1. Cu(acac)2-based thermal ALD of copper on copper (111) with CH3CH(CH3)OH as the reactant gas, doses: 10 Pa for 2 s then 100 Pa for 10 s, with 5 s purges, acac: acetylacetonate: a mean-field microkinetic model on optB88-vdW//rev-vdW-DF2 (worse than guessing on published processes) (remark: this model missed its lab check; the precursor already loosens a ligand as it lands; the model has no sink for the precursor's carbon, so any that stays limits growth; no growth of Cu; that may be false, as this functional puts deposition too far uphill) net GPC (Cu, 100 °C) 0.00 atoms/nm²